Relaxed structures from a DFT study of the reaction AsH3(g) → AsH2* + H* (dissociative adsorption; AsH2 goes to the Ga atom and H to the N atom) at two bonded surface atoms (bare Ga and bare N) on clean GaN(11-20)

They can include metastable forms, forms that only their symmetry keeps from distorting, and reference structures, such as a clean host or a free molecule. Many lattices were held, and may come from another functional. Learned potentials proposed many of the starting structures, and made any amorphous part.

A slab (1 As, 40 Ga, 19 H and 40 N atoms), relaxed in r2SCAN+rVV10 with the first 32 atoms held:
100
Lattice="11.0051 0 0 0 10.3482 0 0 0 25" pbc="T T F"
H 3.844 2.071 6
H 9.347 2.071 6
H 1.658 4.658 6
H 7.161 4.658 6
H 3.844 7.245 6
H 9.347 7.245 6
H 1.658 9.832 6
H 7.161 9.832 6
H 1.394 2.281 6.458
H 6.897 2.281 6.458
H 4.109 4.868 6.458
H 9.611 4.868 6.458
H 1.394 7.455 6.458
H 6.897 7.455 6.458
H 4.109 10.042 6.458
H 9.611 10.042 6.458
Ga 0.917 0 7.284
Ga 6.42 0 7.284
N 0.917 1.949 7.284
N 6.42 1.949 7.284
Ga 4.585 2.587 7.284
Ga 10.088 2.587 7.284
N 4.585 4.536 7.284
N 10.088 4.536 7.284
Ga 0.917 5.174 7.284
Ga 6.42 5.174 7.284
N 0.917 7.123 7.284
N 6.42 7.123 7.284
Ga 4.585 7.761 7.284
Ga 10.088 7.761 7.284
N 4.585 9.71 7.284
N 10.088 9.71 7.284
Ga 3.648 0.026 8.874
Ga 9.15 0.025 8.875
N 3.689 1.973 8.895
N 9.191 1.973 8.895
Ga 1.855 2.613 8.874
Ga 7.357 2.616 8.874
N 1.815 4.56 8.896
N 7.315 4.562 8.901
Ga 3.65 5.2 8.877
Ga 9.149 5.199 8.876
N 3.688 7.147 8.894
N 9.191 7.147 8.895
Ga 1.854 7.787 8.875
Ga 7.357 7.785 8.874
N 1.814 9.734 8.895
N 7.317 9.733 8.894
Ga 0.904 0.029 10.467
Ga 6.408 0.029 10.466
N 0.936 1.981 10.467
N 6.44 1.981 10.466
Ga 4.599 2.617 10.466
Ga 10.1 2.616 10.467
N 4.568 4.567 10.469
N 10.07 4.567 10.47
Ga 0.908 5.203 10.47
Ga 6.409 5.201 10.485
N 0.934 7.155 10.466
N 6.438 7.153 10.464
Ga 4.598 7.788 10.465
Ga 10.098 7.789 10.468
N 4.567 9.741 10.466
N 10.068 9.742 10.468
Ga 3.651 0.023 12.11
Ga 9.154 0.021 12.114
N 3.673 1.969 12.079
N 9.175 1.969 12.084
Ga 1.854 2.611 12.11
Ga 7.352 2.611 12.11
N 1.837 4.558 12.084
N 7.331 4.559 12.1
Ga 3.666 5.194 12.122
Ga 9.153 5.192 12.115
N 3.667 7.14 12.074
N 9.174 7.141 12.085
Ga 1.849 7.782 12.11
Ga 7.348 7.778 12.111
N 1.829 9.73 12.08
N 7.334 9.728 12.078
Ga 4.761 7.907 13.449
Ga 0.741 0.148 13.465
Ga 6.233 0.132 13.458
Ga 4.762 2.739 13.463
Ga 10.278 2.732 13.459
Ga 0.744 5.323 13.465
Ga 10.27 7.912 13.462
Ga 6.279 5.306 13.552
N 6.433 1.946 13.663
N 0.946 1.961 13.674
N 10.074 4.546 13.679
N 4.576 4.55 13.678
N 0.939 7.137 13.675
N 6.432 7.149 13.666
N 4.554 9.721 13.674
N 10.07 9.725 13.675
H 7.36 3.498 15.063
H 7.734 5.683 15.293
As 7.799 4.446 16.182
H 6.356 4.636 16.636

A slab (1 As, 40 Ga, 19 H and 40 N atoms), relaxed in r2SCAN+rVV10 with the first 32 atoms held:
100
Lattice="11.0051 0 0 0 10.3482 0 0 0 25" pbc="T T F"
H 3.844 2.071 6
H 9.347 2.071 6
H 1.658 4.658 6
H 7.161 4.658 6
H 3.844 7.245 6
H 9.347 7.245 6
H 1.658 9.832 6
H 7.161 9.832 6
H 1.394 2.281 6.458
H 6.897 2.281 6.458
H 4.109 4.868 6.458
H 9.611 4.868 6.458
H 1.394 7.455 6.458
H 6.897 7.455 6.458
H 4.109 10.042 6.458
H 9.611 10.042 6.458
Ga 0.917 0 7.284
Ga 6.42 0 7.284
N 0.917 1.949 7.284
N 6.42 1.949 7.284
Ga 4.585 2.587 7.284
Ga 10.088 2.587 7.284
N 4.585 4.536 7.284
N 10.088 4.536 7.284
Ga 0.917 5.174 7.284
Ga 6.42 5.174 7.284
N 0.917 7.123 7.284
N 6.42 7.123 7.284
Ga 4.585 7.761 7.284
Ga 10.088 7.761 7.284
N 4.585 9.71 7.284
N 10.088 9.71 7.284
Ga 3.647 0.026 8.871
Ga 9.149 0.025 8.874
N 3.687 1.974 8.894
N 9.19 1.973 8.896
Ga 1.853 2.616 8.873
Ga 7.357 2.62 8.876
N 1.818 4.562 8.896
N 7.306 4.565 8.909
Ga 3.653 5.201 8.876
Ga 9.141 5.199 8.874
N 3.687 7.146 8.894
N 9.19 7.146 8.894
Ga 1.853 7.787 8.874
Ga 7.357 7.783 8.875
N 1.814 9.735 8.895
N 7.317 9.732 8.892
Ga 0.901 0.031 10.465
Ga 6.416 0.027 10.467
N 0.933 1.983 10.464
N 6.445 1.98 10.471
Ga 4.609 2.611 10.455
Ga 10.095 2.617 10.47
N 4.577 4.562 10.477
N 10.063 4.567 10.464
Ga 0.896 5.206 10.462
Ga 6.421 5.206 10.523
N 0.929 7.157 10.464
N 6.437 7.154 10.46
Ga 4.604 7.794 10.459
Ga 10.091 7.789 10.47
N 4.57 9.745 10.46
N 10.068 9.742 10.466
Ga 3.651 0.015 12.101
Ga 9.156 0.016 12.114
N 3.665 1.973 12.067
N 9.18 1.964 12.09
Ga 1.842 2.616 12.104
Ga 7.364 2.623 12.117
N 1.846 4.564 12.073
N 7.306 4.561 12.129
Ga 3.659 5.224 12.058
Ga 9.136 5.187 12.112
N 9.172 7.138 12.085
N 3.66 7.151 12.068
Ga 1.841 7.795 12.106
Ga 7.336 7.756 12.122
N 1.827 9.74 12.078
N 7.342 9.715 12.071
Ga 6.246 0.11 13.449
Ga 4.771 2.662 13.443
Ga 0.732 5.338 13.433
Ga 4.787 7.904 13.433
Ga 0.74 0.153 13.47
Ga 10.274 2.736 13.472
Ga 10.26 7.908 13.471
N 4.593 4.539 13.631
N 10.088 4.55 13.647
N 6.435 1.929 13.656
N 0.95 1.968 13.677
N 0.942 7.145 13.671
N 6.423 7.128 13.66
N 4.556 9.719 13.659
N 10.073 9.725 13.676
Ga 6.523 5.249 13.838
H 4.109 4.796 14.493
H 8.22 3.482 15.508
As 7.159 4.428 16.028
H 8.16 5.557 16.218

A slab (1 As, 40 Ga, 19 H and 40 N atoms), relaxed in r2SCAN+rVV10 with the first 32 atoms held:
100
Lattice="11.0051 0 0 0 10.3482 0 0 0 25" pbc="T T F"
H 3.844 2.071 6
H 9.347 2.071 6
H 1.658 4.658 6
H 7.161 4.658 6
H 3.844 7.245 6
H 9.347 7.245 6
H 1.658 9.832 6
H 7.161 9.832 6
H 1.394 2.281 6.458
H 6.897 2.281 6.458
H 4.109 4.868 6.458
H 9.611 4.868 6.458
H 1.394 7.455 6.458
H 6.897 7.455 6.458
H 4.109 10.042 6.458
H 9.611 10.042 6.458
Ga 0.917 0 7.284
Ga 6.42 0 7.284
N 0.917 1.949 7.284
N 6.42 1.949 7.284
Ga 4.585 2.587 7.284
Ga 10.088 2.587 7.284
N 4.585 4.536 7.284
N 10.088 4.536 7.284
Ga 0.917 5.174 7.284
Ga 6.42 5.174 7.284
N 0.917 7.123 7.284
N 6.42 7.123 7.284
Ga 4.585 7.761 7.284
Ga 10.088 7.761 7.284
N 4.585 9.71 7.284
N 10.088 9.71 7.284
Ga 3.646 0.025 8.872
Ga 9.151 0.025 8.875
N 3.686 1.972 8.893
N 9.191 1.972 8.894
Ga 1.852 2.618 8.875
Ga 7.358 2.614 8.873
N 1.811 4.563 8.899
N 7.319 4.561 8.894
Ga 3.645 5.2 8.875
Ga 9.154 5.201 8.877
N 3.688 7.147 8.895
N 9.191 7.147 8.894
Ga 1.853 7.784 8.877
Ga 7.358 7.786 8.875
N 1.814 9.733 8.894
N 7.316 9.734 8.895
Ga 0.905 0.027 10.465
Ga 6.407 0.029 10.464
N 0.936 1.979 10.467
N 6.439 1.981 10.466
Ga 4.598 2.616 10.461
Ga 10.101 2.618 10.465
N 4.572 4.567 10.466
N 10.068 4.568 10.468
Ga 0.905 5.203 10.486
Ga 6.413 5.204 10.466
N 0.935 7.156 10.467
N 6.438 7.156 10.468
Ga 4.596 7.79 10.465
Ga 10.101 7.789 10.466
N 4.566 9.743 10.466
N 10.068 9.741 10.466
Ga 3.648 0.021 12.109
Ga 9.155 0.019 12.112
N 3.67 1.969 12.077
N 9.178 1.966 12.079
Ga 1.847 2.616 12.108
Ga 7.361 2.612 12.106
N 1.83 4.559 12.08
N 7.338 4.558 12.083
Ga 3.645 5.193 12.101
Ga 9.175 5.197 12.128
N 3.67 7.142 12.078
N 9.174 7.143 12.079
Ga 1.84 7.776 12.12
Ga 7.357 7.78 12.113
N 1.83 9.73 12.08
N 7.332 9.728 12.078
Ga 4.779 2.733 13.437
Ga 4.764 7.915 13.449
Ga 0.729 0.146 13.455
Ga 6.24 0.148 13.453
Ga 10.265 2.747 13.456
Ga 6.238 5.324 13.452
Ga 10.285 7.898 13.451
Ga 0.824 5.278 13.595
N 0.938 1.962 13.681
N 6.447 1.963 13.671
N 4.558 4.547 13.681
N 10.088 4.557 13.67
N 0.945 7.139 13.682
N 6.434 7.136 13.674
N 4.564 9.728 13.674
N 10.065 9.715 13.671
As 2.079 4.424 15.685
H 2.86 3.151 15.785
H 3.024 5.348 16.4
H 1.136 4.169 16.839

A slab (1 As, 40 Ga, 19 H and 40 N atoms), relaxed in r2SCAN+rVV10 with the first 32 atoms held:
100
Lattice="11.0051 0 0 0 10.3482 0 0 0 25" pbc="T T F"
H 3.844 2.071 6
H 9.347 2.071 6
H 1.658 4.658 6
H 7.161 4.658 6
H 3.844 7.245 6
H 9.347 7.245 6
H 1.658 9.832 6
H 7.161 9.832 6
H 1.394 2.281 6.458
H 6.897 2.281 6.458
H 4.109 4.868 6.458
H 9.611 4.868 6.458
H 1.394 7.455 6.458
H 6.897 7.455 6.458
H 4.109 10.042 6.458
H 9.611 10.042 6.458
Ga 0.917 0 7.284
Ga 6.42 0 7.284
N 0.917 1.949 7.284
N 6.42 1.949 7.284
Ga 4.585 2.587 7.284
Ga 10.088 2.587 7.284
N 4.585 4.536 7.284
N 10.088 4.536 7.284
Ga 0.917 5.174 7.284
Ga 6.42 5.174 7.284
N 0.917 7.123 7.284
N 6.42 7.123 7.284
Ga 4.585 7.761 7.284
Ga 10.088 7.761 7.284
N 4.585 9.71 7.284
N 10.088 9.71 7.284
Ga 3.646 0.025 8.873
Ga 9.151 0.025 8.875
N 3.687 1.972 8.894
N 9.191 1.972 8.895
Ga 1.853 2.617 8.876
Ga 7.359 2.614 8.873
N 1.811 4.563 8.899
N 7.319 4.56 8.894
Ga 3.644 5.199 8.875
Ga 9.154 5.2 8.877
N 3.688 7.146 8.895
N 9.191 7.147 8.894
Ga 1.853 7.784 8.877
Ga 7.358 7.786 8.874
N 1.814 9.733 8.895
N 7.317 9.734 8.894
Ga 0.905 0.027 10.467
Ga 6.407 0.028 10.465
N 0.936 1.979 10.468
N 6.44 1.98 10.467
Ga 4.599 2.616 10.461
Ga 10.102 2.618 10.465
N 4.572 4.567 10.466
N 10.068 4.567 10.468
Ga 0.905 5.203 10.488
Ga 6.414 5.204 10.466
N 0.936 7.156 10.468
N 6.438 7.155 10.468
Ga 4.596 7.789 10.465
Ga 10.101 7.788 10.467
N 4.566 9.742 10.467
N 10.069 9.741 10.466
Ga 3.648 0.02 12.11
Ga 9.157 0.018 12.112
N 3.671 1.967 12.077
N 9.18 1.966 12.079
Ga 1.848 2.616 12.11
Ga 7.363 2.611 12.107
N 1.829 4.559 12.082
N 7.339 4.558 12.082
Ga 3.646 5.193 12.101
Ga 9.176 5.197 12.127
N 3.669 7.141 12.079
N 9.174 7.143 12.079
Ga 1.84 7.775 12.121
Ga 7.356 7.78 12.113
N 1.83 9.729 12.082
N 7.333 9.728 12.079
Ga 4.782 2.732 13.435
Ga 0.731 0.146 13.46
Ga 6.242 0.147 13.455
Ga 10.265 2.747 13.458
Ga 6.24 5.323 13.452
Ga 4.764 7.914 13.451
Ga 10.282 7.899 13.453
Ga 0.823 5.278 13.597
N 0.938 1.962 13.683
N 6.449 1.962 13.671
N 4.56 4.546 13.679
N 10.087 4.557 13.671
N 0.943 7.139 13.683
N 6.435 7.136 13.676
N 4.565 9.727 13.676
N 10.065 9.716 13.672
As 2.081 4.431 15.685
H 2.858 3.155 15.783
H 3.034 5.354 16.392
H 1.14 4.186 16.841

A slab (1 As, 40 Ga, 19 H and 40 N atoms), relaxed in r2SCAN+rVV10 with the first 32 atoms held:
100
Lattice="11.0051 0 0 0 10.3482 0 0 0 25" pbc="T T F"
H 3.844 2.071 6
H 9.347 2.071 6
H 1.658 4.658 6
H 7.161 4.658 6
H 3.844 7.245 6
H 9.347 7.245 6
H 1.658 9.832 6
H 7.161 9.832 6
H 1.394 2.281 6.458
H 6.897 2.281 6.458
H 4.109 4.868 6.458
H 9.611 4.868 6.458
H 1.394 7.455 6.458
H 6.897 7.455 6.458
H 4.109 10.042 6.458
H 9.611 10.042 6.458
Ga 0.917 0 7.284
Ga 6.42 0 7.284
N 0.917 1.949 7.284
N 6.42 1.949 7.284
Ga 4.585 2.587 7.284
Ga 10.088 2.587 7.284
N 4.585 4.536 7.284
N 10.088 4.536 7.284
Ga 0.917 5.174 7.284
Ga 6.42 5.174 7.284
N 0.917 7.123 7.284
N 6.42 7.123 7.284
Ga 4.585 7.761 7.284
Ga 10.088 7.761 7.284
N 4.585 9.71 7.284
N 10.088 9.71 7.284
Ga 3.647 0.025 8.874
Ga 9.152 0.024 8.877
N 3.689 1.973 8.895
N 9.191 1.972 8.894
Ga 1.854 2.613 8.875
Ga 7.359 2.612 8.874
N 1.814 4.559 8.895
N 7.318 4.56 8.894
Ga 3.646 5.201 8.874
Ga 9.153 5.204 8.876
N 3.686 7.147 8.893
N 9.194 7.15 8.898
Ga 1.851 7.787 8.877
Ga 7.36 7.786 8.874
N 1.814 9.734 8.894
N 7.317 9.734 8.895
Ga 0.905 0.027 10.468
Ga 6.408 0.029 10.465
N 0.937 1.979 10.466
N 6.438 1.981 10.467
Ga 4.597 2.615 10.467
Ga 10.101 2.613 10.467
N 4.565 4.568 10.468
N 10.07 4.565 10.468
Ga 0.904 5.205 10.466
Ga 6.406 5.203 10.461
N 0.937 7.155 10.468
N 6.432 7.154 10.465
Ga 4.59 7.792 10.466
Ga 10.1 7.79 10.486
N 4.566 9.743 10.468
N 10.07 9.742 10.468
Ga 3.649 0.021 12.114
Ga 9.164 0.014 12.121
N 3.673 1.969 12.083
N 9.175 1.968 12.08
Ga 1.849 2.604 12.115
Ga 7.356 2.607 12.111
N 1.826 4.552 12.08
N 7.334 4.555 12.076
Ga 3.643 5.198 12.11
Ga 9.158 5.203 12.107
N 3.665 7.145 12.082
N 9.174 7.146 12.079
Ga 1.829 7.785 12.127
Ga 7.358 7.781 12.098
N 1.831 9.731 12.081
N 7.335 9.729 12.08
Ga 6.225 5.321 13.435
Ga 0.722 0.136 13.457
Ga 6.243 0.152 13.455
Ga 4.765 2.735 13.461
Ga 10.272 2.732 13.46
Ga 0.739 5.333 13.458
Ga 4.765 7.912 13.45
Ga 10.18 7.865 13.593
N 0.938 1.954 13.673
N 6.443 1.966 13.678
N 10.066 4.549 13.681
N 4.558 4.55 13.675
N 0.916 7.144 13.669
N 6.445 7.135 13.678
N 4.571 9.724 13.677
N 10.061 9.726 13.683
As 8.924 7.028 15.681
H 8.16 5.746 15.792
H 7.968 7.954 16.379
H 9.871 6.802 16.838
